AlInO3 (R3c), (11-20) surface, 10.4 Å film; PET-MAD-S 1.6 (machine-learned potential); γ_surf: 1.53 J m⁻²
petříčekite (CuSe₂), (1 0 0) facet, 7.6 Å thick layer; GGA-PBE; γ_surf: 0.39 J m⁻²
Si₃C (112̄0) (R3m), 6.8 Å thick layer; PET-OMat-S (machine-learned potential); γ_surf: 0.92 J m⁻²
TiCuAl₄ (0 1 0) (Amm2), 7.9 Å thick layer; GGA-PBE; γ_surf: 1.48 J m⁻²
B2 CoFe (Pm-3m), (110) surface, 10.0 Å film; r²SCAN (remark: doubtful: it includes the strain energy of another functional's geometry); γ_surf: 2.65 J m⁻²
NiCu6 (C2/m), (100) surface, 8.3 Å film; MACE-MPA-0 (machine-learned potential); γ_surf: 1.47 J m⁻²
MgMnN2 (I-42d), (110) surface, 4.8 Å film; GGA-PBEsol (remark: doubtful); γ_surf: 1.45 J m⁻²
Pb3S2Se (I4/mmm), (110) surface, 6.0 Å film; LAK (remark: doubtful: it includes the strain energy of another functional's geometry); γ_surf: 0.13 J m⁻²